hexagonal gallium nitride, As on the N site neighboring P on the N site, charge +1, spin 1/2, about C1 symmetry, nucleus: Ga with 3 N at 1.92 to 1.93 Å and 1 As at 2.29 Å, 2.29 Å from the atom with the most spin, the lower in isotropic coupling's size of 2 such
functional: PBEsol on HSE06 geometries
remark: the isotropic part lacks core polarization
A$_{iso}$(⁶⁹Ga): -22.0 MHz
anisotropic part (A∥ − a$_{iso}$)/2 of the ⁶⁹Ga hyperfine interaction: -1.07 MHz